DFT results

At the r2SCAN+rVV10 level, RuNa3Br7 (Cm) shows an electron effective mass of 4.20 m_e. According to r2SCAN+rVV10, CaSrSb (I4/mmm) has an electron effective mass of 0.59 m_e. At the r2SCAN level, Rh3LiCs2F12 (R-3m) shows an electron effective mass of 6.70 m_e. At the r2SCAN+rVV10 level, C12H6O4S4 (P21/c) shows an electron effective mass of 2.00 m_e.